Calculated properties

HSE06 ΔSCF on r2SCAN+rVV10 geometries gives a C atom (in C4H11HfN2; bonded to 2 H, N and Hf) of the adsorbed product of the step O-Hf(NMe2)3* → O-Hf(NMe2)(NMeCH2)* + HNMe2 (earlier: Hf(NMe2)4 binds at O-H and loses NMe2 as HNMe2) on hydroxylated monoclinic HfO2(-111) surface (2.3 terminal OH/nm², 2.3 bridging OH/nm²) (adsorbed at an areal density of 0.76/nm²) (remark: not checked against measurements; the product may have lower forms) a core-level C 1s binding-energy shift relative to C bonded to 3 H and N in gaseous Hf(NMe2)4, a mean over 8 such atoms of -2.28 eV.

r2SCAN ΔSCF on r2SCAN+rVV10 geometries gives a C atom (in C6H6N; bonded to H and 2 C; one of 5 alike) of reacted aniline (split into C7H9N (with CH3 from the slab, with no bond to the surface) and H (on O)) on α-cristobalite SiO2(101) with 4.9 OCH3 per nm² (coverage 0.61 per nm²) (remark: not checked against measurements; other products may be lower) a ΔEB C 1s vs. gas-phase aniline C bonded to H and 2 C, mean over 5 such atoms of -0.83 eV, an initial-state part of the C 1s shift (relative to C bonded to H and 2 C in gaseous aniline, a mean over 5 such atoms) of -0.11 eV and a final-state (screening) part of the C 1s shift (relative to C bonded to H and 2 C in gaseous aniline, a mean over 5 such atoms) of -0.72 eV.

PBEsol ΔSCF on r2SCAN+rVV10 geometries gives a C atom (bonded to 3 H and N; one of 8 alike) of intact adsorbed Hf(NMe2)4 on bare AlN(10-10) (coverage 0.59 per nm²) (remark: not checked against measurements; partly dissociated, with a bond stretched by over 18%) a core-level C 1s binding-energy shift relative to C bonded to 3 H and N in gaseous Hf(NMe2)4, a mean over 8 such atoms of 0.13 eV.

HSE06 ΔSCF on r2SCAN+rVV10 geometries gives a C atom (in C4H10Ga; bonded to 3 H and C; 3.0 Å above the adsorbate-free surface's top heavy atom) of reacted GaEt3 (split into C4H10Ga (on O) and C2H5 (on Ga)) on bare β-Ga2O3(010) (coverage 0.73 per nm²) (remark: not checked against measurements; the surface is metastable, as it has a lower form; other products may be lower) a ΔEB(C 1s) relative to C bound to 3 H and C in the free Ga(C2H5)3 molecule of 0.41 eV.

PBEsol ΔSCF on r2SCAN+rVV10 geometries predicts that a C atom (in a molecule with no bond to the surface; bonded to 3 H and Ga; C-Ga 1.92 Å) of intact adsorbed GaMe3 on bare β-Si3N4(10-10) (coverage 0.76 per nm²) (remark: not checked against measurements; partly dissociated, with a bond stretched by over 18%; at best metastable, as a reacted form is lower; less sure, as electrons probably drifted into a level that the hole pulls down; a charge-transfer final state, so the main line may lie higher) has a C 1s core-electron binding energy shift (ΔCEBE) from C attached to 3 H and one Ga in gaseous Me3Ga of 2.12 eV.

HSE06 ΔSCF on r2SCAN+rVV10 geometries gives a C atom (bonded to H and 2 N; C-N 1.33 to 1.35 Å) of intact adsorbed 1,2,4-triazole on hydroxylated m-ZrO2(-111) at a bridging OH coverage of 4.5 nm⁻² (adsorbed at an areal density of 0.75/nm²) (remark: not checked against measurements) a core-level C 1s binding-energy shift (relative to C bonded to H and 2 N in gaseous triazole, 1.32 and 1.36 Å from its heavy neighbours) of -0.76 eV.

HSE06 ΔSCF on r2SCAN+rVV10 geometries predicts that a C atom (bonded to O and 2 C; one of 2 alike) of intact adsorbed acetylacetone (enol) on amorphous Al2O3 with 7.2 F per nm² (coverage 0.90 per nm²) (remark: not checked against measurements; one small patch, and a learned potential made the glass; the surface is metastable, as it has a lower form; less sure, as electrons probably drifted into a level that the hole pulls down) has a carbon 1s core-level binding-energy shift relative to C bonded to O and 2 C in gaseous Hacac, C-O 1.25 Å, C-C 1.43 to 1.50 Å of 1.14 eV.

r2SCAN ΔSCF on HSE06 geometries gives a C atom (bonded to 1 C at 1.64 Å and 3 Si at 1.90 to 1.92 Å; 3.2 Å from the defect's centre; 1.3 Å into the 4H-SiC from the interface at the Si face (0001) of 4H-SiC) at a regular C-C bond with added 2 H (charge +2; 0.1 Å into the 4H-SiC from the interface at the Si face (0001) of 4H-SiC) in a stack of 4H-SiC/SiO2 heterostructure formed on the polar faces (model no. 4) (remark: atoms' shifts narrowly missed their lab check; one small model of the interface; a bond of the stack has broken; the named bond stays whole, and another breaks) a C 1s BE shift (reference: mean peak position inside defect-free 4H-SiC) of 1.41 eV.

PBEsol ΔSCF on r2SCAN+rVV10 geometries gives a C atom (in CH3; bonded to 3 H, and to Ti of the surface) of the adsorbed product of the step GaMe3 → GaMe2* + Me* on clean TiN(100) surface (adsorbed at an areal density of 0.86/nm²) (remark: not checked against measurements; the program warned about the relaxation's electronic state; the product may have lower forms) a work-function-corrected C 1s BE shift (adsorbate-free surface Φ added) relative to C coordinated to 3 H and one Ga in trimethylgallium (TMG) vapor of -3.70 eV.

RPBE ΔSCF on r2SCAN+rVV10 geometries gives a C atom (in C7H9; bonded to 3 H and C) of the adsorbed product of the step Ru(EtCp)2 → Ru(EtCp)* + EtCp* on bare Ru(0001) (coverage 0.99 per nm²) (remark: not checked against measurements; the product may have lower forms) a core-level C 1s binding-energy shift (relative to C bonded to 3 H and C in gaseous Ru(EtCp)2, after adding the adsorbate-free surface's work function) of -0.41 eV.

PBEsol ΔSCF on r2SCAN+rVV10 geometries predicts that a C atom (bonded to 2 H, C and Zn, and to Ni of the surface) of intact adsorbed ZnEt2 on bare (010) surface of NiSi (space group Pnma, b < a and b < c) (adsorbed at an areal density of 0.44/nm²) (remark: not checked against measurements; the thin slab distorts; the surface is metastable, as it has a lower form; at best metastable, as a reacted form is lower) has a core-level C 1s binding-energy shift (relative to C bonded to 2 H, C and Zn in gaseous ZnEt2, after adding the adsorbate-free surface's work function) of -1.23 eV.

PBEsol ΔSCF on r2SCAN+rVV10 geometries gives a C atom (in C2H6AlO; bonded to 2 H, C and Al) of the adsorbed product of the step O-AlEt2* + H2O → O-AlEt(OH)* + C2H6 (earlier: AlEt3 monomer binds at O-H and loses Et as C2H6) on hydroxylated (0001) surface of hexagonal La2O3 with 10.0 OH groups per nm² (adsorbed at an areal density of 0.83/nm²) (remark: not checked against measurements; one of several forms of this termination; the surface is metastable, as it has a lower form; the product may have lower forms; a little less sure, as it converged slowly) a C 1s binding energy shift relative to C bonded to 2 H, C and Al in gas-phase triethylaluminum of -1.54 eV.